Computed values

At the DFT-LDA level, the (10-10) surface of NiAs-type CrSb [P6₃/mmc, no. 194] (10.4 Å film) shows a mean density of states in a window of roughly ±0.2 eV centred on E_F of 0.465 states/eV per atom, a spin polarisation near the Fermi level of 49.61 % and a highest spin magnetic moment among all atomic sites of 3.502 μB.
According to DFT (PBEsol), the (001) surface of ZrSi2-type HfGe₂ (3.8 Å film) has a mean density of states in a window of roughly ±0.2 eV centred on E_F of 0.809 states/eV per atom.
According to DFT-LDA, the (100) surface of rutile VO2 [P42/mnm] (11.4 Å film) (remark: doubtful) has a mean density of states in a window of roughly ±0.2 eV centred on E_F of 0.673 states/eV per atom.
At the DFT (PBE) level, PrCuO2 [R-3m] shows a mean density of states in a window of roughly ±0.2 eV centred on E_F of 1.168 states/eV per atom, a mean Fermi speed of 0.574 10⁵ m/s, a spin polarisation near the Fermi level of 100 % and a highest spin magnetic moment among all atomic sites of 1.903 μB.
According to DFT (PBEsol), Fe₃Co₂Ni [P4/mmm, no. 123] has a mean density of states in a window of roughly ±0.2 eV centred on E_F of 1.046 states/eV per atom, a spin polarisation near the Fermi level of -71.27 % and a highest spin magnetic moment among all atomic sites of 2.778 μB.
At the r2SCAN meta-GGA level, TaSTe [R3m, no. 160] shows a mean density of states in a window of roughly ±0.2 eV centred on E_F of 0.925 states/eV per atom and a mean Fermi speed of 2.245 10⁵ m/s.
According to DFT (PBE), the (001) surface of Cr3S4 [C2/m] (10.4 Å film) (remark: not the ground state) has a mean density of states in a window of roughly ±0.2 eV centred on E_F of 0.357 states/eV per atom, a spin polarisation near the Fermi level of 70.92 % and a highest spin magnetic moment among all atomic sites of 3.569 μB.
According to DFT (PBE), the (11-20) surface of Fe₂SeTe [P-6m2, no. 187] (8.0 Å film) has a mean density of states in a window of roughly ±0.2 eV centred on E_F of 1.404 states/eV per atom, a spin polarisation near the Fermi level of -33.65 % and a highest spin magnetic moment among all atomic sites of 2.875 μB.
According to vdW-DF2, the (11-20) surface of LaY [P3m1, no. 156] (5.5 Å film) has a mean density of states in a window of roughly ±0.2 eV centred on E_F of 2.240 states/eV per atom.
According to DFT (PBE), a (11-20) film of PdTe (about 10 Å thick) has a mean density of states in a window of roughly ±0.2 eV centred on E_F of 0.596 states/eV per atom.
According to r2SCAN meta-GGA, the (001) surface of body-centered cubic K (7.8 Å film) (remark: doubtful: the k-mesh, or the interpolation on it, may be too coarse) has a mean density of states in a window of roughly ±0.2 eV centred on E_F of 0.910 states/eV per atom.
At the r2SCAN meta-GGA level, BaPtZnGa [R3m, no. 160] shows a mean density of states in a window of roughly ±0.2 eV centred on E_F of 0.449 states/eV per atom and a mean Fermi speed of 5.914 10⁵ m/s.
At the DFT (PBE) level, WIrO₄ [Cmmm, no. 65] shows a mean density of states in a window of roughly ±0.2 eV centred on E_F of 0.277 states/eV per atom.
According to vdW-DF-C09, rutile RuO₂ has a mean density of states in a window of roughly ±0.2 eV centred on E_F of 0.549 states/eV per atom.
According to DFT (PBE), the (0001) surface of D024 TiPd₃ [P6₃/mmc, no. 194] (4.5 Å film) has a mean density of states in a window of roughly ±0.2 eV centred on E_F of 0.949 states/eV per atom.
According to LDA (VWN), AuCu3-type LaBi₃ has a mean density of states in a window of roughly ±0.2 eV centred on E_F of 0.592 states/eV per atom and a mean Fermi speed of 7.725 10⁵ m/s.
According to DFT-LDA, the (100) surface of Mo₂CSi [Pmn2₁, no. 31] (4.5 Å film) has a mean density of states in a window of roughly ±0.2 eV centred on E_F of 0.632 states/eV per atom.
According to DFT (PBEsol), the (10-10) surface of NiAs-type IrSn [P6₃/mmc, no. 194] (13.8 Å film) has a mean density of states in a window of roughly ±0.2 eV centred on E_F of 0.459 states/eV per atom.
According to DFT (PBEsol), a thin (001)-oriented layer of Ta₂NbGe₄Si₂ (about 13 Å thick (on the ordered crystal's own axes)) has a mean density of states in a window of roughly ±0.2 eV centred on E_F of 0.679 states/eV per atom.
At the DFT (PBEsol) level, the (10-10) surface of alpha-Ta₂C (8.0 Å film) shows a mean density of states in a window of roughly ±0.2 eV centred on E_F of 0.863 states/eV per atom.
At the rev-vdW-DF2 level, the (110) surface of Hf₄NbC₅ [I4/mmm, no. 139] (4.6 Å film) shows a mean density of states in a window of roughly ±0.2 eV centred on E_F of 0.241 states/eV per atom.
At the revPBE level, Mo [Im-3m] shows a mean density of states in a window of roughly ±0.2 eV centred on E_F of 0.616 states/eV per atom and a mean Fermi speed of 8.096 10⁵ m/s.
At the DFT (PBEsol) level, the (11-20) surface of TaSiC2 [R3m] (4.8 Å film) shows a mean density of states in a window of roughly ±0.2 eV centred on E_F of 0.284 states/eV per atom.
According to DFT (PBE), LaAl2Ge2 [P-3m1] has a mean density of states in a window of roughly ±0.2 eV centred on E_F of 0.370 states/eV per atom.